Simulation summary

Calculations on K3 O4 V1 [#121] (spin-unpolarized) with r2SCAN yield a formation enthalpy of -2.31 eV per atom.
With r2SCAN, we obtain for As1 Ge1 Pr2 [#63] a formation enthalpy of -1.34 eV per atom.
Calculations on Ge4 Hf5 Ta1 [#83] with r2SCAN yield a formation enthalpy of -0.73 eV per atom.
With HSE06+D3, we obtain for cubic MoF6 [#229] a formation enthalpy of -2.45 eV per atom.